DFT results

## NaAu<sub>3</sub>ZrSe<sub>2</sub>S<sub>2</sub> [No. 35]
DFT-LDA results
ΔE<sub>f</sub>: -0.64 eV per atom